crystal; system; functional; remark; migration energy barrier to a distance of 10 Å, referenced to the lowest site [eV]
Ru_i in amorphous ZrO2; q = +2, mean over supercells; HSE06 on r2SCAN geometries; "not checked against measurements; a learned potential made the glass; an electronic state is unsure; a lower path may be missing"; 3.80
extra Bi atom in organosilicate glass (SiCOH) with one methyl group to each Si; q = 0, mean over supercells; r2SCAN+rVV10 on r2SCAN geometries; "not checked against measurements; the glass is a bond-switching model"; 1.45
an extra La atom in phosphosilicate glass with one P to eight Si; charge +1, mean over cells; r2SCAN+rVV10 on r2SCAN geometries; "not checked against measurements; the glass is a bond-switching model; a lower path may be missing; a saddle is unconfirmed"; 2.83
extra Cu atom in ordinary-density amorphous SiO2 built by bond switching; q = 0, mean over supercells; PBEsol on r2SCAN geometries; "not checked against measurements; the glass is a bond-switching model"; 0.23